near-interfacial B_Si defect with H incorporated in Si3N4-on-Si(001), at a depth of 0.7 Å in the Si from interface 1
functional: r²SCAN
remark: one site in one model; includes a wider rearrangement of the stack; not checked against measurements
binding energy (positive if bound) relative to interstitial H 8.5 Å into the Si (Fermi level at the VBM of Si): 1.36 eV
binding energy (positive if bound) relative to interstitial H 8.5 Å into the Si (Fermi level at mid-gap of Si): 1.82 eV
binding energy (positive if bound) relative to interstitial H 8.5 Å into the Si (Fermi level at the CBM of Si): 1.54 eV